Task: estimate the hybrid DFT (HSE06) result for trigonal InGaAs2 in P3m1, trigonal (+1.5% biaxial strain parallel to (11-20)).
Answer: calculated band gap Eg 0.18 eV
Experiment gives unstrained Ga0.5In0.5As (alloy, F-43m) a band gap of 0.75 eV.

Q: What does DFT (PBEsol) give for tetragonal Ti4Ru5Ni in P4/mmm, tetragonal?
A: The density ρ is 9.129 g/cc, the ⟨dNN⟩ is 2.594 Å, the a is 3.053 Å, the lattice constant c is 14.74 Å and the average of the 14 shortest interatomic distances from the Ru site is 2.788 Å.

Task: estimate the rev-vdW-DF2 result for hexagonal W3MoTe8 in P-6m2, hexagonal.
Answer: mean atomic volume 25.6 Å3/atom

Q: What does MACE-MPA-0 (machine-learned potential) give for orthorhombic Au2CuSn in Pmm2, orthorhombic (remark: without LO-TO splitting)?
A: The highest Γ-point phonon frequency is 152 cm^-1.